formula  space group  method  result
cubic Zr2IrCu  Fm-3m, #225  DFT-r2SCAN  ⟨q_Bader⟩(Zr) 1.57 e; ⟨q_Bader⟩(Ir) -2.37 e; ⟨q_Bader⟩(Cu) -0.77 e
NiS  P42/mnm  DFT-r2SCAN  ⟨q_Bader⟩(Ni) 0.55 e; ⟨q_Bader⟩(S) -0.55 e
monoclinic RaFe2Se3  Pm, #6  r²SCAN+rVV10  ⟨q_Bader⟩(Ra) 1.55 e; ⟨q_Bader⟩(Fe) 0.76 e; ⟨q_Bader⟩(Se) -1.02 e
hexagonal Hf6NiSb2  P-62m, #189  DFT-r2SCAN  ⟨q_Bader⟩(Hf) 0.97 e; ⟨q_Bader⟩(Ni) -2.13 e; ⟨q_Bader⟩(Sb) -1.84 e
tetragonal RbNi(CN)2Cl  I4/mmm, #139  DFT-r2SCAN  ⟨q_Bader⟩(Rb) 0.91 e; ⟨q_Bader⟩(Ni) 1.07 e; ⟨q_Bader⟩(C) 0.85 e; ⟨q_Bader⟩(N) -1.47 e; ⟨q_Bader⟩(Cl) -0.74 e
trigonal NiCr5O9  P-3, #147  r²SCAN+U  ⟨q_Bader⟩(Ni) 1.37 e; ⟨q_Bader⟩(Cr) 1.90 e; ⟨q_Bader⟩(O) -1.21 e
hexagonal V4SiC2S  P-6m2, #187  DFT-r2SCAN  ⟨q_Bader⟩(V) 1.35 e; ⟨q_Bader⟩(Si) -0.77 e; ⟨q_Bader⟩(C) -1.74 e; ⟨q_Bader⟩(S) -1.15 e
orthorhombic RuZn2Al  Immm, #71  DFT-r2SCAN  ⟨q_Bader⟩(Ru) -1.75 e; ⟨q_Bader⟩(Zn) 0.00 e; ⟨q_Bader⟩(Al) 1.76 e
CaZn2(BO3)2  P-3  r²SCAN+rVV10  ⟨q_Bader⟩(Ca) 1.64 e; ⟨q_Bader⟩(Zn) 1.32 e; ⟨q_Bader⟩(B) 2.39 e; ⟨q_Bader⟩(O) -1.51 e
tetragonal Sr3Sn2O7  I4/mmm, #139  DFT-r2SCAN  ⟨q_Bader⟩(Sr) 1.62 e; ⟨q_Bader⟩(Sn) 2.59 e; ⟨q_Bader⟩(O) -1.44 e
monoclinic Mg6IrPt5  P2/m, #10  DFT-r2SCAN  ⟨q_Bader⟩(Mg) 1.63 e; ⟨q_Bader⟩(Ir) -1.72 e; ⟨q_Bader⟩(Pt) -1.61 e
tetragonal CrNi9Al2  P4/mmm, #123  DFT-r2SCAN  ⟨q_Bader⟩(Cr) 0.87 e; ⟨q_Bader⟩(Ni) -0.55 e; ⟨q_Bader⟩(Al) 2.04 e
monoclinic CdMn2SnCl8  P2/m, #10  r²SCAN+U+rVV10  ⟨q_Bader⟩(Cd) 1.24 e; ⟨q_Bader⟩(Mn) 1.47 e; ⟨q_Bader⟩(Sn) 1.37 e; ⟨q_Bader⟩(Cl) -0.69 e
orthorhombic BaRuZn3  Imma, #74  DFT-r2SCAN  ⟨q_Bader⟩(Ba) 1.29 e; ⟨q_Bader⟩(Ru) -0.94 e; ⟨q_Bader⟩(Zn) -0.12 e
triclinic (C12H14N2)Br2  P-1, #2  r²SCAN+rVV10  ⟨q_Bader⟩(C) 0.21 e; ⟨q_Bader⟩(H) 0.12 e; ⟨q_Bader⟩(N) -1.34 e; ⟨q_Bader⟩(Br) -0.76 e
tetragonal Ra4Ce3O10  I4/mmm, #139  DFT-r2SCAN  ⟨q_Bader⟩(Ra) 1.60 e; ⟨q_Bader⟩(Ce) 2.30 e; ⟨q_Bader⟩(O) -1.33 e
monoclinic BaCuCrF7  Cc, #9  r²SCAN+U  ⟨q_Bader⟩(Ba) 1.77 e; ⟨q_Bader⟩(Cu) 1.44 e; ⟨q_Bader⟩(Cr) 2.06 e; ⟨q_Bader⟩(F) -0.75 e
SnMo6Se8  R-3  DFT-r2SCAN  ⟨q_Bader⟩(Sn) 1.06 e; ⟨q_Bader⟩(Mo) 0.84 e; ⟨q_Bader⟩(Se) -0.76 e
orthorhombic LiBaBiS3  Pnma, #62  DFT-r2SCAN  ⟨q_Bader⟩(Li) 0.87 e; ⟨q_Bader⟩(Ba) 1.51 e; ⟨q_Bader⟩(Bi) 1.36 e; ⟨q_Bader⟩(S) -1.25 e
orthorhombic Sr7Al4Ge9  Fmm2, #42  DFT-r2SCAN  ⟨q_Bader⟩(Sr) 1.36 e; ⟨q_Bader⟩(Al) 1.25 e; ⟨q_Bader⟩(Ge) -1.61 e
LuRh  Pm-3m  DFT-r2SCAN  ⟨q_Bader⟩(Lu) 1.54 e; ⟨q_Bader⟩(Rh) -1.54 e
orthorhombic K4Mg2PbSn  Amm2, #38  DFT-r2SCAN  ⟨q_Bader⟩(K) 0.72 e; ⟨q_Bader⟩(Mg) 1.02 e; ⟨q_Bader⟩(Pb) -2.42 e; ⟨q_Bader⟩(Sn) -2.50 e
monoclinic CsAlP2O7  P21/c, #14  DFT-r2SCAN  ⟨q_Bader⟩(Cs) 0.90 e; ⟨q_Bader⟩(Al) 2.64 e; ⟨q_Bader⟩(P) 3.90 e; ⟨q_Bader⟩(O) -1.62 e
YAgSnS3  Pnma  DFT-r2SCAN  ⟨q_Bader⟩(Ag) 0.41 e; ⟨q_Bader⟩(Y) 2.02 e; ⟨q_Bader⟩(Sn) 1.06 e; ⟨q_Bader⟩(S) -1.16 e